NbAl₃ (I4/mmm, tetragonal), D022 structure, in tension along [101], other stresses relaxed
functional: r2SCAN meta-GGA
Nb-Al bond length (most elongated bond of this type) under a tensile strain of 12.5%: 3.267 Å
Nb-Al bond length (most elongated bond of this type) under a tensile strain of 15%: 3.357 Å
Nb-Al bond length (most elongated bond of this type) under a tensile strain of 17.5%: 3.452 Å
Nb-Al bond length (most elongated bond of this type) under a tensile strain of 20%: 3.555 Å